When Zr2O (space group P-3m1, No. 164) is calculated with mBEEF, the volume is 16.0 Å³ per atom.